formula & case & functional & min. nonbonded d(F···Ir), F in adsorbate, Ir in surface [Å] & maximum adsorption-induced C–F bond length change [Å] & maximum adsorption-induced C–H bond length change [Å] \\
\hline
CHF₃ adsorbed on the Ir(111)(2×2)-O surface with O in fcc hollows at 1/4 ML & adsorbed without dissociation, 0.98/nm² & r2SCAN+rVV10 & 2.79 & 0.022 & 0.000 \\